Computed values

- Cd2Hg3Se5 (space group R3m): r²SCAN (remark: without LO-TO splitting) highest phonon wavenumber at q = 0 (without LO–TO splitting) 188 cm^-1